| Formula | Symmetry | Case | Functional | Remark | Result |
|---|---|---|---|---|---|
| hydroxylated monoclinic ZrO2(-111), with 4.5 bridging OH per nm² | - | reaction O-H* + O-Hf(NEtMe)3* → (O)2Hf(NEtMe)2* + HNEtMe (later ligand exchange; following O-H* + Hf(NEtMe)4 → O-Hf(NEtMe)3* + HNEtMe; the grafted Hf is bonded to two O of the surface), 1.33 nm² cell | r2SCAN+rVV10 | - | change in activation barrier due to zero-point energy -0.14 eV |
| gas-phase dissociative electron attachment e⁻ + Al(EtCp)Me2 → Al(EtCp)Me⁻ (rearranged) + CH3 | - | - | PBE0-D3(BJ)//ωB97X-D3(BJ) | not checked against measurements | 0 K thermochemical threshold energy 2.24 eV |
| gas-phase dissociation MoO2Cl(NEt2)⁺ → MoO2(NEt2) + Cl⁺ | - | - | ωB97M-V//ωB97X-D3(BJ) | not checked against measurements; the ion is at best metastable | energy of dissociation at 0 K 8.45 eV |
| 4H-carborundum | P6₃mc, hexagonal | defect pair of a B dopant on a C site and an O interstitial (B_C–Oᵢ), 4H polytype, charge -1, Cs symmetry, local vibrational mode: the highest of 2, shared by the defect's O and B | PBEsol at r2SCAN's lattice | - | harm. freq. 1248 cm⁻¹ |
| a-In–Ga–Zn–O with cation ratio In:Ga:Zn = 10:1:1 | - | 13 O atoms (those within 4 Å of the defect) at an O vacancy (charge 0; the missing O was bonded to 2 In and 1 Ga; nearest metals Ga at 1.8 Å, In at 2.1 Å, In at 2.6 Å, In at 3.1 Å and In at 3.2 Å) | DFT (r2SCAN) | not checked against measurements; a learned potential made the glass; it may ionize in a larger cell | initial-state contribution to the mean oxygen 1s binding-energy shift from the same atoms in the absence of the defect 0.07 eV |
| La₅Pb₃As | P6₃/mcm, hexagonal | r²SCAN geometry | r2SCAN+SOC | its Fermi surface is small, so slight doping could change this greatly | ballistic conductance per unit area across the (0001) plane 0.0192 ×10¹⁵ S/m²; ballistic conductance per unit area across the (10-10) plane 0.0163 ×10¹⁵ S/m²; ballistic conductance per unit area across the (11-20) plane 0.0163 ×10¹⁵ S/m²; ballistic conductance per unit area across the (10-11) plane 0.0184 ×10¹⁵ S/m² |
| carbon | Fd-3m, cubic | substitutional Y dopant (Y_C), μi = μi(pure element) for every species | hybrid DFT (HSE06) | not converged with the cell's size; a hybrid suits this metal reservoir poorly; not checked against measurements | formation energy with the Fermi level at midgap 16.34 eV; lowest-formation-energy charge state at midgap -1 e; E_f(q = +2, EF = E_VBM) 15.53 eV; E_f(q = +1, EF = E_VBM) 15.62 eV; E_f(q = 0, EF = E_VBM) 16.63 eV; E_f(q = -1, EF = E_VBM) 18.99 eV |
| electron-attachment-induced fragmentation of vapor-phase SeHI into SeH⁻ and neutral I | - | - | r2SCAN-D4//ωB97X-D3(BJ) | not checked against measurements | 0 K thermochemical threshold energy -0.37 eV |
| the reaction RhH(PF3)4* → RhH(PF3)3* + PF3* on Al/Rh-terminated RhAl(110) | - | - | r2SCAN+rVV10//rev-vdW-DF2 | this method puts whole depositions too far uphill | reaction energy for separately adsorbed reactants and products -3.56 eV |
| metallic silver | Fm-3m, cubic | brittle cleavage parallel to the (110) crystallographic plane, bulk interplanar distance at the cut d = 1.45 Å | DFT (r2SCAN) | - | rigid decohesion energy at an opening of 0.15 Å 0.056 J/m²; rigid decohesion energy at an opening of 0.3 Å 0.186 J/m²; rigid decohesion energy at an opening of 0.45 Å 0.352 J/m²; rigid decohesion energy at an opening of 0.6 Å 0.534 J/m²; rigid decohesion energy at an opening of 0.8 Å 0.778 J/m²; rigid decohesion energy at an opening of 1.05 Å 1.062 J/m² |
| the gas-phase reaction AlI → Al + I | - | - | PBE0-D3(BJ) | - | Al-L bond length in the reactant (L = leaving ligand, bound through I) 2.556 Å; summed Wiberg-Mayer bond order to the departing ligand 1.24; relaxed force constant (1/compliance constant) of the scissile bond 127 N/m; QTAIM charge of the leaving ligand in the reactant -0.77 e; electronic bond dissociation energy without fragment relaxation 384 kJ mol⁻¹ |
| CuI* on Al-terminated θ-CuAl₂(001) | - | - | detailed balance with unit sticking on rev-vdW-DF2 | this method missed its lab check on binding energies | log10(k_des/s⁻¹) at 200 °C -17.3; log10(k_des/s⁻¹) at 300 °C -11.5; log10(k_des/s⁻¹) at 400 °C -7.5 |
| gaseous In(CH2Ph)Cl2 | - | name: (benzyl)dichloroindium | PBE0-D3(BJ)//ωB97X-D3(BJ) | not checked against measurements | vertical IP 8.58 eV; adiabatic ionisation potential (AIP) 8.14 eV; E(neutral) − E(anion) with both at the neutral equilibrium geometry 0.59 eV; EA_adiab 1.87 eV; anion vertical detachment energy 2.78 eV |
| alpha-aluminum(III) oxide | - | Fe interstitial (Feᵢ), charge +1, spin 3/2, about Ci symmetry, nucleus: Al with 6 O at 1.84 to 2.03 Å and 1 Fe at 2.19 Å, 2.19 Å from the atom with the most spin, mean of 2 alike | PBEsol on HSE06 geometries | the isotropic part lacks core polarization | isotropic hyperfine parameter a for ²⁷Al -22.6 MHz; axial part b of the aluminum-27 hyperfine interaction (A∥ = A_iso + 2b) 0.89 MHz |
| amorphous organosilicate dielectric (SiCOH) averaging 0.67 methyl groups per silicon atom (simulated as Si₂₇C₁₈O₄₅H₅₄) | - | reaction Si-O + HF → Si-F + H-O of one molecule with one Si-O bond, one site selected for low final-state energy, d(Si–O) = 1.64 Å, ∠Si–O–Si = 134°, attacked Si with 3 O and 1 C neighbors, leaving O with 2 Si | rev-vdW-DF2 on r2SCAN+rVV10 geometries | barely checked against measurements; the glass is a bond-switching model; probably about 0.2 eV too low, to judge by coupled cluster on molecules | E(TS) − E(free molecule) − E(empty glass) 0.75 eV; activation energy relative to the molecule's lowest-energy state next to the bond 1.08 eV |
| Gd-doped wurtzite AlN with Gd on 4.17% of cation sites | - | 0 GPa, Al₄₆Gd₂N₄₈ quasirandom supercell, single configuration | hybrid DFT (HSE06) | this method missed its lab check; 4f levels left out | calculated bandgap energy (counting any defect levels) 5.29 eV |
| MoO₂Cl₂(a) → MoO₂Cl(a) + Cl(a) on the Mo(321) surface with a preadsorbed oxygen density of 10.8 atoms/nm² | - | lateral cell area: 1.11 nm² | harmonic transition-state theory on r2SCAN+rVV10//rev-vdW-DF2 | the same calculation in rev-vdW-DF2 missed its lab check on clean surfaces' barriers; the layer rearranges into a higher form than its reference, and a lower one may exist; an adsorbed state may be short-lived; may be too fast, as any rise to the separated fragments isn't counted; further bonds break past the saddle | log10 k_fwd (s⁻¹) at 200 °C 10.8; log10 k_fwd (s⁻¹) at 300 °C 11.1; log10 k_fwd (s⁻¹) at 400 °C 11.4 |
| amorphous MoO₃ with 4.1 OH/nm² (model of the native oxide on Mo) | - | inhibitor layer of aniline (bound by aniline + OH* → C6H6N* + H2O), slab cell with a surface area of 1.46 nm² | rev-vdW-DF2//r2SCAN+rVV10 | r2SCAN+rVV10 missed its lab check on layers' densities and losses; one patch of a glass that a learned potential made; this layer may not form | maximum coverage before sites run out or added molecules gain over 0.5 eV less than the first 2.7 molecules per nm² |
| Al-terminated γ-TiAl(110) bearing a NO adlayer | - | lateral cell area: 1.37 nm² | rev-vdW-DF2 | at best metastable in rev-vdW-DF2; a structure isn't fully relaxed | WF at 11.0 per nm² 5.71 eV |
| amorphous InGaZnO₄ quenched at 270 K/ps | - | 14 O atoms (those within 4 Å of the defect) at an O vacancy (charge +2; the missing O was bonded to 1 In and 2 Zn; nearest metals Zn at 1.9 Å, Zn at 2.3 Å, In at 2.4 Å, Zn at 3.3 Å and In at 3.3 Å) | DFT (r2SCAN) | not checked against measurements; a learned potential made the glass; without the cell's charged background, about 0.2 eV higher per unit of positive charge | initial-state contribution to the mean oxygen 1s binding-energy shift from the same atoms in the absence of the defect 0.04 eV |
| gas-phase reaction BCl2(OiPr) → BHCl2 + Me2CO | - | - | r2SCAN-D4//PBE0-D3(BJ) | not checked against measurements | Δ‡H at 298 K (one step) 198.3 kJ mol⁻¹ |
| Ca-doped wurtzite ZnO with Ca on 25% of cation sites | - | zero stress, single Zn₃₆Ca₁₂O₄₈ SQS, homogeneous polarization switching via the nonpolar h-BN-like phase | HSE06 on r2SCAN+rVV10 geometries | - | calculated bandgap energy (at the transition state) 3.07 eV |
| clean (110) surface of tungsten | - | reaction AlEt3 → C6H14Al* + H* (by C-H scission; AlEt3 = triethylaluminium), 10 Pa gas pressure, 1.13 nm² cell | transition-state theory on rev-vdW-DF2//r2SCAN+rVV10 | this method missed its lab check on sticking probabilities; a lower path may exist; a lower, reacted state exists; with estimated vibrations | Arrhenius activation energy at 250 °C, relative to the adsorbed state 0.30 eV; log10 of the first-order rate constant for reaction of the adsorbed species, in s⁻¹, at 250 °C 9.8; log10 of the reverse rate constant in s⁻¹ at 250 °C 3.8; log10 of the reactive uptake coefficient at 250 °C 0.0 |
| a-In–Ga–Zn–O with cation ratio In:Ga:Zn = 1:2:1 | - | In atom (bonded to 6 O at 2.10 to 2.22 Å), quenched, defect-free, sample ID 3 | r2SCAN with semicore states | such values missed their lab check, which had only other elements; a learned potential made the glass | ¹¹⁵In nuclear quadrupole coupling constant (C_Q) -165 MHz |
| gaseous N,N'-di-tert-butylacetamidine (HtBu-amd) | - | C atom (bonded to 3 H and C; C-C 1.53 Å; the highest in binding energy of 3 such), isolated molecular species | r2SCAN+rVV10 | - | d(C–H) 1.09 Å |
| Lu-doped monoclinic Hf₀.₅Zr₀.₅O₂ (P21/c) with Lu on 6.25% of cation sites and charge-compensating vacancies on 1.56% of O sites | - | polar-phase (001) in-plane lattice, ε∥ = 0%, this phase in its lowest-energy epitaxial orientation, single quasirandom Hf₁₅Zr₁₅Lu₂O₆₃ supercell | r2SCAN+rVV10 | - | effective coordination number of Lu 6.3; mean bond length around Lu 2.200 Å; effective coordination number of Hf 6.7; mean bond length around Hf 2.125 Å; effective coordination number of Zr 6.6; mean bond length around Zr 2.137 Å |
| the gas-phase ion-pair formation e⁻ + GeH3(OtBu) → GeH3⁻ + OtBu⁺ (rearranged) + e⁻ | - | - | ωB97M-V//ωB97X-D3(BJ) | not checked against measurements | 0 K thermochemical threshold energy 7.89 eV |
| clean (111) surface of platinum | - | reaction [C5H14NSi]* + HfCl4 → Cl* + [C5H14NSi]HfCl3* at a full inhibitor layer of (dimethylamino)trimethylsilane (bound by SiMe3(NMe2) → SiC5H14N* + ½ H2; 1.8 per nm²), slab cell with a surface area of 1.67 nm² | r2SCAN+rVV10 | - | QTAIM charge of the reacting Pt atom at the transition state 0.10 e; QTAIM charge of the reacting N atom at the transition state -1.47 e; QTAIM charge of the reacting Hf atom at the transition state 2.34 e; QTAIM charge of the reacting Cl atom at the transition state -0.47 e |
| the reaction Ta(NH)Cl4* → TaCl4* + NH* on N-terminated ε-TaN(10-11) | - | - | rev-vdW-DF2 | the barrier may be far too high, as the path may not begin at the reactant's lowest pose | breaking Ta-N bond distance at the TS 2.79 Å; imaginary frequency of the transition state (magnitude, rigid slab) 99 cm⁻¹; net QTAIM charge on the adsorbate in the transition state -1.19 e; E_ZPE(TS) − E_ZPE(IS) 0.00 eV |
| an isolated pair of neutral Cr and Sr atoms | - | lowest electronic state found | scalar-relativistic r2SCAN | - | HOMO level at 2 Å separation -2.69 eV; HOMO level at 2.2 Å separation -2.39 eV; HOMO level at 2.4 Å separation -3.15 eV; HOMO level at 2.6 Å separation -3.17 eV; HOMO level at 2.8 Å separation -3.21 eV |
| rutile tin(IV) oxide | - | defect pair of a N dopant on an O site and an O vacancy (N_O–V_O), charge +2, spin 1/2, about C2v symmetry, nucleus: N with 3 Sn at 2.07 to 2.25 Å, part of the defect and with the most spin | DD-PBE0 on HSE06 geometries | - | isotropic ¹⁴N hfcc 33.0 MHz; ¹⁴N dipolar HFCC A_dip (A∥ = A_iso + 2A_dip) 42.2 MHz; ¹⁴N nuclear quadrupole coupling constant 3.44 MHz; spin density integrated over the atom's Voronoi cell 0.940 electrons |
| aqueous conversion of [Fe(C3H3O4)(H2O)5]²⁺ (octahedral, sextet, ligand bound by 1 carboxyl O, protonated at carboxyl O) to [Fe(C3H3O4)(H2O)4]²⁺ (octahedral, sextet, ligand bound by 2 carboxyl O, protonated at carboxyl O) | - | balanced by liquid water; ligand, in any protonation state: malonate | r2SCAN-D4/SMD//B3LYP-D4 with no outer waters | not checked against measurements | standard Gibbs energy change (ΔG°, 25 °C) 0.6 kJ mol⁻¹ |